Sn_Ga with added H near the a-Al2O3/a-InGaZnO4 interface (2.5 angstroms inside the InGaZnO4 (amorphous) from interface 2) was studied in HISS (remark: one site in one model; shallow levels aren't counted; includes a wider rearrangement of the stack), where its stable charge state q at EF = EV (amorphous InGaZnO4) equals 2 e and its most stable charge state when EF lies at the CBM of a-InGaZnO4 equals 0.00 e.
near-interface N_O in an a-SiO2/a-InGaZnO4 stack (1.1 angstroms inside the InGaZnO4 (amorphous) from interface 2) was studied in TASK (remark: one site in one model; shallow levels aren't counted; the defect moves or rebonds away from this site; includes a wider rearrangement of the stack; a more oxidized form may be more stable; a charge that is stable in HSE06 wasn't tried in r2SCAN), where its stable charge state q at EF = EV (amorphous InGaZnO4) equals 5 e and its most stable charge state when EF lies at the CBM of a-InGaZnO4 equals -1 e.